La11CoNiSb10Te (P1, no. 1), (-111) facet | r²SCAN | specific surface energy: 0.84 J m⁻²
Cs3Eu2F9 (P-3m1, no. 164), (10-11) facet | r²SCAN+rVV10 | specific surface energy: 0.33 J m⁻²
Y2BO3N (P3m1, no. 156), (20-21) facet | r²SCAN (remark: may be polar) | specific surface energy: 1.26 J m⁻²
MgBeB4C4 (Cm), (401) surface | r²SCAN (remark: may be polar) | specific surface energy: 2.00 J m⁻²
NaCl-type CoH, (100) facet | r²SCAN | specific surface energy: 1.23 J m⁻²
W4Si3 (I-43d, no. 220), (211) facet | r²SCAN | specific surface energy: 2.15 J m⁻²
AgHg6InSi4O4F24 (C2, no. 5), (11-3) facet | r²SCAN | specific surface energy: 0.39 J m⁻²
SnAt2 (P-3m1), (01-13) surface | r²SCAN | specific surface energy: 0.09 J m⁻²
Nb3Mn3AlSi2 (P-62m), (20-21) surface | r²SCAN | specific surface energy: 2.12 J m⁻²
O3-NaCoO2, (10-11) facet, spin polarisation off | r²SCAN | specific surface energy: 1.61 J m⁻²
Fe9BeAl17 (I4mm, no. 107), (101) facet | r²SCAN | specific surface energy: 1.68 J m⁻²
Re3Se4F (C2/m), (001) surface | r²SCAN+rVV10 | specific surface energy: 0.38 J m⁻²